aluminium nitride (AlN), (10-10) surface plane, 10.8 Å thin film by PBEsol+D3(BJ) → electron affinity 2.97 eV [measured: AlN (wurtzite, P63mc): electron affinity = 1.9 eV (298 K)]
NSeTa in P21/c, (001) surface plane, 11.2 Å thin film by r2SCAN+rVV10 → electron affinity 5.54 eV
gallium(III) arsenide (GaAs), (110) surface plane, 16.3 Å thin film by PBE → electron affinity 4.17 eV [measured: electron affinity = 4.07 eV (single crystal, (110) face, photoelectric threshold minus gap)]
C3Ge2Si5 in C2, (100) surface plane, 11.4 Å thin film by r²SCAN → electron affinity 4.28 eV
AsGa3P2 in P3m1, (11-20) surface plane, 7.9 Å thin film by PBE → electron affinity 4.01 eV
CuGaSTe in R3m, (11-20) surface, 4.0 Å film by AM05 → electron affinity 3.43 eV
ordered MgS0.5Se0.5 in P3m1, (11-20) surface plane, 4.1 Å thin film by HSE06@PBE → electron affinity 2.96 eV
Y3In2N5 in R-3m, (11-20) surface, 6.9 Å film by HSE06 → electron affinity 2.67 eV
monoclinic zirconium oxide in P21/c, (010) surface plane, 5.2 Å thin film by PBE → electron affinity 1.70 eV [measured: ZrO2 (phase not stated): electron affinity = 2.07 eV]
stannic oxide (SnO2) in P3121, (0001) surface plane, 6.4 Å thin film by PBE → electron affinity 6.56 eV [measured: SnO2 (P42/mnm): electron affinity = 4.9 eV]
ordered Hg0.8Zn0.2S in R3m, (11-20) surface plane, 4.2 Å thin film by HSE06+D4 → electron affinity 4.03 eV
AsFMo in R3m, free-standing 2D crystal, 2L by r²SCAN (remark: doubtful) → electron affinity 5.09 eV